Computed values

According to DFT-PBEsol, tetragonal Sr2AgO4 (I4/mmm) (remark: without LO-TO splitting) has an ω_max(Γ) of 659 cm-1.

At the DFT-PBEsol level, orthorhombic ordered Mg0.2Zn0.8Se0.2Te0.8 (Imm2) (at the lattice parameters of CdZn4SeTe4) (remark: doubtful) shows an average electronic part of the relative permittivity of 8.025 and a n_avg (long-wavelength limit, mean over directions) of 2.833.

At the PBEsol+SOC level, La2Co2GeSi (P4mm) shows a magnetization M of 0.14 μB/atom.

At the PET-OMAD-S (machine-learned potential) level, Sn3Ge3Pb2 (R3m) shows a single-crystal elastic constant C44 of 16.21 GPa, a polycrystalline Poisson's ratio ν (Hill average) of 0.307, a vL (polycrystal) of 3.209 km/s, a polycrystalline transverse sound velocity of 1.692 km/s and a Debye temperature ΘD from the average sound velocity of 178.1 K.

According to DFT-PBEsol, cubic AuCu4In (F-43m) has a density of electronic states g(E) within roughly 0.2 eV on either side of the Fermi level of 0.378 states/eV per atom, a VRH shear modulus G of 42.75 GPa, a polycrystalline Young's modulus (Hill) of 116.4 GPa, a single-crystal elastic constant C11 of 182.0 GPa, a single-crystal elastic constant C12 of 119.0 GPa and a single-crystal elastic constant C44 of 52.46 GPa.

At the DFT-r2SCAN level, rhombohedral BaAgBr6 (R-3m) shows an enthalpy of formation of -1.10 eV per atom.

At the HSE12s level, orthorhombic Ca2CdBi2 (Cmc2_1) (at the lattice parameters of Sr2CdBi2) shows a computed smallest direct gap of 0.352 eV.

According to DFT-HSE06, tetragonal CuGa3As2Te2 (P-4m2) (+0.5% isotropic strain within the (110) plane) has a computed bandgap energy of 0.90 eV.